{"compound": "the reactant complex of the gas-phase protolysis Rh(CH3O)2Cl + CH3OH → Rh(CH3O)3 + HCl", "system": "singlet", "method": "ωB97X-D3(BJ)", "Rh-Cl distance (bond that the reaction breaks) [Å]": 2.23, "Rh-Cl Mayer bond order (bond that the reaction breaks)": 0.92, "H-O distance (bond that the reaction breaks) [Å]": 0.97, "H-O Mayer bond order (bond that the reaction breaks)": 0.92, "Rh-O distance (bond that the reaction forms) [Å]": 2.17, "Rh-O Mayer bond order (bond that the reaction forms)": 0.33}
{"compound": "transition state for the gas-phase silylation reaction RhCl(PF3)2 + SiHCl3 → Rh(SiCl3)(PF3)2 + HCl", "system": "singlet channel, step 2 out of 2", "method": "ωB97X-D3(BJ)", "Rh-Cl distance (bond that the reaction breaks) [Å]": 2.45, "Rh-Cl Mayer bond order (bond that the reaction breaks)": 0.58, "H-Si distance (bond that the reaction breaks) [Å]": 3.41, "H-Si Mayer bond order (bond that the reaction breaks)": 0.00, "Rh-Si distance (bond that the reaction forms) [Å]": 2.29, "Rh-Si Mayer bond order (bond that the reaction forms)": 1.02}